{"compound": "rhombohedral TiNbC2(11-20) surface", "space_group": "R-3m, no. 166", "system": "t_film = 4.6 Å", "method": "PET-MAD-S 1.6 (machine-learned potential)", "specific surface energy [J/m²]": 3.85}
{"compound": "trigonal Zr2VN3(10-10) surface", "space_group": "P-3m1, no. 164", "system": "t_film = 8.1 Å", "method": "PBE", "remark": "doubtful: it includes the strain energy of another functional's geometry", "specific surface energy [J/m²]": 2.38}
{"compound": "trigonal Mg2SnZn3S3Se3(10-10) surface", "space_group": "P31m, no. 157", "system": "t_film = 18.1 Å", "method": "PBE", "specific surface energy [J/m²]": 0.19}
{"compound": "rhombohedral CaPbTe2(11-20) surface", "space_group": "R-3m, no. 166", "system": "t_film = 9.0 Å", "method": "PBE", "remark": "doubtful: it includes the strain energy of another functional's geometry", "specific surface energy [J/m²]": 0.37}
{"compound": "monoclinic Sc4InN5(100) surface", "space_group": "C2/m, no. 12", "system": "t_film = 9.2 Å", "method": "PBEsol", "specific surface energy [J/m²]": 3.31}
{"compound": "D019 WCo3(0001) surface", "system": "t_film = 4.0 Å", "method": "PET-OMat-S (machine-learned potential)", "specific surface energy [J/m²]": 2.54}
{"compound": "3R-copper indium oxide(11-20) surface", "system": "t_film = 6.6 Å", "method": "PBEsol", "specific surface energy [J/m²]": 0.94}
{"compound": "rock-salt hafnium nitride(001) surface", "system": "t_film = 13.5 Å", "method": "r2SCAN+SOC", "remark": "doubtful: it includes the strain energy of another functional's geometry", "specific surface energy [J/m²]": 1.56}